Computed values

1. single Y impurity atom in amorphous BN with sp² bonding, net charge +1, Fermi energy at midgap, cell average over ground-state sites: DFT-r2SCAN (remark: not checked against measurements; the glass is a bond-switching model; the glass settled further in some cells) solution energy (against bulk Y) -2.06 eV, solution energy (against a free Y atom) -6.17 eV
2. iridium dioxide (P42/mnm, #136), Co_{i} defect: RPBE on r2SCAN geometries (remark: not checked against measurements) solution energy (against bulk Co) 2.61 eV
3. hafnium diboride (P6/mmm, #191), Be_{Hf} defect: RPBE on r2SCAN geometries (remark: not checked against measurements; may not be converged with the cell's size) solution energy (against bulk Be and bulk Hf) 4.03 eV
4. glassy GeSe2, one Ne atom, site of lowest insertion energy in one supercell, nearest atom of the unperturbed glass 3.33 Å from its center, tightest contact Ne–Se 3.34 Å: r2SCAN+rVV10 (remark: not checked against measurements; a learned potential made the glass) solution energy (from the free gas, negative if bound) -0.13 eV, zero-point correction to the solution energy 0.01 eV